DFT results

With HSE06, we obtain for BaHfWN$_4$ (space group P2$_1$/m) a volume per atom of 16.8 Å³/atom. With r2SCAN, we obtain for Nb$_3$C$_2$ (space group P4/mbm) a volume per atom of 12.1 Å³/atom. Calculations on Ca3LaGe2 (space group Pmc21) with PET-MAD-S 1.6 (machine-learned potential) yield a volume per atom of 28.3 Å³/atom. Calculations on Y2FeAl2Ga4 (space group I4/mmm) with PBEsol yield a volume per atom of 17.6 Å³/atom. With PBEsol, we obtain for YGe (space group I4$_1$/amd) a volume per atom of 22.1 Å³/atom. Calculations on Zr$_3$Ti$_3$Sn$_2$ (space group Pm) with BEEF-vdW yield a volume per atom of 20.5 Å³/atom. With r2SCAN, we obtain for Ag3Cu (space group R-3m) a volume per atom of 15.9 Å³/atom. Calculations on V3W (space group Immm) with SevenNet-l3i5 (machine-learned potential) yield a volume per atom of 14.1 Å³/atom.